Simulation summary

Formula & Symmetry & Case & Method & Remark & Substitution energy [eV] \\
\hline
Pb$_{7}$S$_{3}$SeTe$_{3}$ & Cm & lithium on the lead site (site 4 of 7), 1 in 21 & PBEsol & - & -0.36 \\
MnFeCo$_{3}$Ni$_{3}$ & Pmmm & magnesium on the manganese site, 1 in 4 & r²SCAN & - & 0.86 \\
HfTi$_{5}$N$_{4}$ & P-1 & oxygen on the nitrogen site (next to 1 Hf and 5 Ti), 1 in 12 & PBEsol & - & -1.13 \\
Pd$_{4}$Ag & C2/m & indium on the palladium site (next to 4 Ag and 8 Pd), 1 in 28 & HSE06 & doubtful: it includes the strain energy of another functional's geometry & -2.36 \\
La$_{6}$RhSb$_{2}$ & P31m & tin on the antimony site, 1 in 6 & OFR2 & doubtful: it includes the strain energy of another functional's geometry & 0.95 \\
Rb$_{2}$NbCl$_{6}$ & Fm-3m & iodine on the chlorine site, 1 in 24 & MS-B86bl & doubtful: it includes the strain energy of another functional's geometry & 1.03 \\
Co$_{2}$B & I4/mcm & phosphorus on the boron site, 1 in 8 & r²SCAN+rVV10 & - & 0.30 \\
HfSnPt$_{2}$Se$_{8}$ & P2/m & gallium on the platinum site (site 2 of 2), 1 in 4 & r²SCAN+rVV10 & - & 0.00 \\
Ba$_{2}$AgIn$_{3}$Sn$_{4}$ & C222 & gallium on the tin site (site 1 of 3), 1 in 12 & HSE06 & - & -0.25 \\
MnHfAs2 & P-3m1 & Si substituting for As (next to 3 Hf and 3 Mn), 1 in 16 & optPBE-vdW & doubtful: it includes the strain energy of another functional's geometry & 0.84 \\
L12 Ni$_{3}$Al & - & gold on the aluminum site, 1 in 8 & HSE06 & doubtful & 2.81 \\
Ru$_{2}$NiAgAl$_{6}$ & C2 & zinc on the aluminum site (site 4 of 6), 1 in 18 & PBEsol & - & 0.76 \\
Al$_{4}$Zr$_{2}$C$_{5}$ & C2/m & mercury on the aluminum site (site 1 of 2), 1 in 12 & PBEsol & doubtful: it relaxed to a cell whose proportions differ from the given one's by over 8% & 5.15 \\
RuI3 & P63/mcm & Co substituting for Ru, 1 in 6 & rVV10 & - & -0.10 \\
FeSn$_{2}$ & Fmmm & lead on the iron site, 1 in 12 & r²SCAN & - & 2.29 \\
cinnabar (HgS) & P3221 & Sn substituting for S, 1 in 12 & HSE06+D3(BJ) & - & 2.15 \\
Hf$_{5}$Te$_{4}$ & I4/m & sodium on the hafnium site (12-fold site), 1 in 15 & r²SCAN & - & 1.43 \\
Ag$_{3}$SF$_{2}$ & C2/m & bromine on the sulfur site, 1 in 5 & MACE-MPA-0 (machine-learned potential) & doubtful: it relaxed to a cell whose proportions differ from the given one's by over 8% & -0.57 \\
KAuBr$_{6}$ & P-1 & strontium on the potassium site, 1 in 4 & PET-MAD-S 1.6 (machine-learned potential) & - & -2.56 \\
V$_{5}$S$_{4}$ & I4/m & antimony on the vanadium site (12-fold site), 1 in 15 & PBEsol & - & 4.32 \\
Nb$_{2}$WAlC$_{2}$ & P6$_{3}$mc & tin on the aluminum site, 1 in 8 & TM & doubtful: it includes the strain energy of another functional's geometry & 0.49 \\
Pt$_{3}$NiAl$_{4}$ & P4/mmm & copper on the platinum site (14-fold site), 1 in 12 & r²SCAN & - & 1.02 \\
Sr$_{2}$AgGa$_{3}$ & Fmmm & zinc on the gallium site (site 1 of 2), 1 in 18 & HSE06 & - & 0.47 \\
ZnS & Cm & C substituting for S (site 4 of 5), 1 in 20 & PBEsol & - & 6.04 \\
V$_{3}$Ru$_{5}$ & Pbam & iron on the vanadium site (8-fold site), 1 in 12 & r²SCAN+rVV10 & doubtful: it includes the strain energy of another functional's geometry & 1.17 \\
In$_{5}$GaSb$_{6}$ & Cm & arsenic on the antimony site (site 4 of 6), 1 in 18 & r²SCAN & - & -0.24 \\
CaNi$_{4}$Ga$_{8}$ & C2/m & zinc on the nickel site, 1 in 8 & r²SCAN+rVV10 & doubtful: it includes the strain energy of another functional's geometry & 1.04 \\
Ru3Cu8 & C2/m & Ag substituting for Ru (next to 11 Cu and 1 Ru), 1 in 9 & PBEsol & - & -0.38 \\
TaMnIr2 & P4/mmm & Pb substituting for Ta, 1 in 8 & PBEsol & - & 3.22 \\
Ti$_{3}$MoC$_{3}$N & R3m & boron on the carbon site (site 1 of 3), 1 in 12 & PBEsol & - & 0.13 \\
BaCa$_{2}$Mg$_{2}$Sn$_{2}$ & R-3m & zinc on the magnesium site, 1 in 8 & r²SCAN & - & 0.03 \\
Ag$_{3}$SiTe$_{4}$ & I-42m & arsenic on the silicon site, 1 in 5 & PBEsol & - & 0.64 \\